DFT results

Within r2SCAN+rVV10 on rev-vdW-DF2 geometries, an ordered monolayer of the thiol C8H18S (R-SH → RS* + H*, R = octyl, H* on a surface anion) on clean (-111) surface of monoclinic ZrO2 (remark: not checked against measurements; a small difference, which magnifies errors; at one density or more, protons moved, so the layer isn't quite the equation's product) is found to have a reaction energy ΔE_r per molecule inserted into the monolayer (from 2.25 to 4.51 molecules/nm², negative if downhill) of -1.3 eV. Within RPBE//rev-vdW-DF2, HCO adsorbed on the N-terminated (10-11) surface of ε-TaN (remark: the same calculation in rev-vdW-DF2 missed its lab check) is found to have an energy of formation from CH4(g), H2O(g) and H2(g) of 0.17 eV. Within one-shot HSE06 on r2SCAN+rVV10 orbitals and geometries, a freestanding (-111)-oriented monoclinic HfO2 (P21/c) thin film with a thickness of 5 cation layers (H2O adsorbed on both faces, 6 per 44 Å² on each) (remark: not checked against measurements; some molecules are loosely bound and turn easily; sensitive to the arrangement of H; the k-mesh can miss a band edge) is found to have an electron affinity from the bulk CBM, averaged over both surfaces of 0.71 eV. Within B2GP-PLYP-D3(BJ)//ωB97X-D3(BJ), gaseous Al(tBu)2 (name: bis(tert-butyl)aluminium) (remark: not checked against measurements) is found to have a vertical ionisation energy (VIE) of 6.45 eV, an EA_v of 0.67 eV, an adiabatic electron affinity E_ea of 1.03 eV and an anion vertical electron detachment energy (VEDE) of 1.27 eV.